DFT results

formula; space group; case; method; remark; result
gas-phase dissociative ionization e⁻ + SnMe(NMe2) → SnMe + NMe2⁺ (rearranged) + 2 e⁻; -; -; r2SCAN-D4//ωB97X-D3(BJ); not checked against measurements; 0 K thermochemical limit for the reaction 8.56 eV
wurtzite GaN; P63mc; Mo on Ga's site, charge +2, spin 1/2, about Cs symmetry, nucleus: Mo with 4 N at 1.90 to 1.93 Å, part of the defect and with the most spin; HSE06 hybrid DFT; not checked against measurements; "molybdenum-95 NQCC -6.09 MHz; asymmetry parameter of the electric-field-gradient (EFG) tensor 0.16"
rutile TiO2; P42/mnm; Ru on Ti's site, net spin 3 μB at charge +1 and 2 μB at charge 0, in a metastable form at charge +1; r2SCAN meta-GGA; "the carrier changes its orbital on the way; depends on the cell's size; such barriers missed their lab check, and real ones can be far lower"; Marcus-theory energy barrier to electron capture, initial charge +1 0.04 eV
polar Pca2₁ phase of Hf₀.₅Zr₀.₅O₂ with 6.25 cat.% Sr and compensating vacancies on 3.12% of O sites; -; coherent with the (111) plane of the polar phase at +2% biaxial strain, in its own most stable orientation, one SQS supercell (Hf₁₅Zr₁₅Sr₂O₆₂); r2SCAN+rVV10; "not checked against measurements; the best-oriented polar phase is strongly distorted"; energy above the polar Pca2_1 film -4.5 meV per formula unit
a-SiO₂ with 2.1 OSiMe3/nm² and 2.1 OH/nm²; -; "C atom (in C5H10O2; bonded to 3 H and C; one of 3 alike) of reacted tBuCOOH (turned into C6H13O2 (with CH3 from the slab, on Si)), adsorbed at a surface density of 0.69 × 10¹⁴ per cm²"; r2SCAN ΔSCF on r2SCAN+rVV10 geometries; "not checked against measurements; one small patch, and a learned potential made the glass; the surface is metastable, as it has a lower form; other products may be lower"; "core-level C 1s binding-energy shift (relative to C bonded to 3 H and C in gaseous tBuCOOH, a mean over 3 such atoms) -1.28 eV; initial-state part of the C 1s shift (relative to C bonded to 3 H and C in gaseous tBuCOOH, a mean over 3 such atoms) -0.64 eV; final-state (screening) part of the C 1s shift (relative to C bonded to 3 H and C in gaseous tBuCOOH, a mean over 3 such atoms) -0.64 eV"
SiH₂SiH₂* on Mo₃Si(110) (Si-terminated) with 4.4 Cl per nm² pre-adsorbed; -; 1.35 nm² of surface per periodic cell; RPBE//rev-vdW-DF2; the same calculation in rev-vdW-DF2 missed its lab check on clean surfaces; "energy of formation from SiH₄(g) and H₂(g) -1.22 eV; ΔΔE_ads vs. clean surface (positive = weaker binding) -0.14 eV"
ferroelectric Pca2_1 Hf₀.₅Zr₀.₅O₂(001) film sandwiched between V(110) electrodes under short-circuit conditions; -; 8 cation planes thick, ordered alloy, bcc V strained to fit the film, abrupt single-domain model, polarization counted from cubic fluorite, polarized from bottom to top, with one O moved from the film's outermost layer into the electrode at the bottom interface, one per 79 Å², neutral cell, planes counted from the interface that the polarization points away from; r2SCAN+rVV10; not checked against measurements; "local band energy relative to E_F in cation plane 1, with the defect minus without 0.06 eV; local band energy relative to E_F in cation plane 2, with the defect minus without -0.02 eV; local band energy relative to E_F in cation plane 3, with the defect minus without -0.02 eV; local band energy relative to E_F in cation plane 4, with the defect minus without -0.02 eV; local band energy relative to E_F in cation plane 5, with the defect minus without -0.01 eV; local band energy relative to E_F in cation plane 6, with the defect minus without -0.01 eV"
hexagonal SiC (4H, P6₃mc) containing 7.6×10²⁰ Mn atoms/cm³ in place of 1.56% of the Si atoms; -; neutral impurity under periodic boundary conditions, cubic-like (k) site surrounded by 4 C, site-symmetry group 3m, cell held at the undoped r2SCAN lattice, without spin-orbit coupling; LAK on r2SCAN geometries; "not checked against measurements; another form is close in energy, and other methods may prefer it; one dopant per cell can't show mixed charge states"; number of free carriers per dopant atom in the host bands 0.00